1. Ru2Al3 in I4/mmm, -1.5% strain applied along the [100] axis: PBEsol+DMFT largest lasting moment of a d shell in the paramagnet 0.050 μB, largest instantaneous moment of a d shell 1.360 μB, mass enhancement of the quasiparticles 1.080
2. Mg3Mn3Se2Te4 in P3m1: SevenNet-0 (machine-learned potential) volume 30.9 Å³ per atom